DFT (r2SCAN) gives an O atom (bonded to 2 Ga and 1 Zn; 3.02 Å from the defect) at an O vacancy (charge 0; the missing O was bonded to 1 In, 2 Ga and 1 Zn; nearest metals In at 1.4 Å, Ga at 1.8 Å, Zn at 2.5 Å, Ga at 2.5 Å and Ga at 3.5 Å) in amorphous In-Ga-Zn oxide (In:Ga:Zn = 1:2:1) (remark: such values missed their lab check; a learned potential made the glass) a ¹⁷O quadrupole coupling constant (C_Q) of 4.52 MHz and an electric-field-gradient (EFG) asymmetry η of 0.69.
rev-vdW-DF2 gives the H₂* → 2 H* step over Ru(10-15) with ethylcyclopentadienyl (EtCp) preadsorbed at 2.4 ligands/nm² (1.69 nm² cell) a H···H distance in the TS, breaking bond of 1.10 angstrom, an abs(ν_imag) at the TS, rigid slab of 632 1/cm, a net charge on the adsorbate at the saddle point (Bader partitioning) of -0.15 e and a zero-point energy contribution to the forward activation barrier of -0.07 eV.
rev-vdW-DF2 gives the band of the bend of OH bonded to Si (mixed with the rock of CH3 bonded to N; the higher in wavenumber of 2 such; 2 modes per cell) at the reacting site before the step O-H* + O-Hf(C5H5)(NMe2)2* → (O)2Hf(C5H5)(NMe2)* + HNMe2 (earlier: HfCp(NMe2)3 binds at O-H and loses NMe2 as HNMe2) on amorphous SiO2 with 4.1 OH per nm² (1.5 nm² cell) (remark: such values missed their lab check in r2SCAN+rVV10; one small patch, and a learned potential made the glass) an intensity-weighted ⟨ν̃_harm⟩ of 1119 1/cm.
DFT (r2SCAN) predicts that an O atom (neighbours Ga at 1.78 Å (which has 4 O), Zn at 1.89 Å (4 O), Zn at 1.96 Å (6 O); 3.32 Å from the defect) at an O vacancy (charge +2; the missing O was bonded to 1 Ga and 2 Zn; nearest metals Ga at 2.0 Å, Ga at 3.0 Å, Zn at 3.0 Å, Zn at 3.0 Å and Ga at 3.1 Å) in amorphous InGaZnO₄ quenched at 270 K/ps (remark: not checked against measurements; a learned potential made the glass; includes a lasting rearrangement of the glass; without the cell's charged background, about 0.2 eV higher per unit of positive charge; with the core hole its sign may differ) has an O 1s binding energy shift in the initial-state approximation, relative to the O mean in the pristine film of 0.27 eV and a defect-induced initial-state shift in the O 1s binding energy of the same atom of 0.45 eV.